First-principles data

otherwise H-passivated (110) surface of Si, band of the Ge-Si stretch of SiH2 bonded to Cl and Ge (mixed with the motion of the slab's own bonds; one mode per cell) at the reacting site before the step SiH2Cl* → SiH* + HCl(g) (at two bonded surface atoms (Ge-SiH2Cl and Ge-H)), cell area 1.3 nm²; PBEsol (remark: less sure, as it couples to atoms that were held); harmonic normal-mode frequency 329 cm-1
(101)-oriented alpha-cristobalite SiO₂ with 4.9 Q3 Si-OH surface sites per nm², band of the O-H stretch of weakly hydrogen-bonded OH bonded to Si (4 modes per cell) at the reacting site before the step O-H* + MoOCl4 → O-MoOCl3* + HCl, cell area 1.6 nm²; r2SCAN+rVV10 (remark: such values missed their lab check in r2SCAN+rVV10); intensity-weighted harmonic frequency ΣI_iω_i/ΣI_i 3696 cm-1; harmonic frequency with H replaced by D 2692 cm-1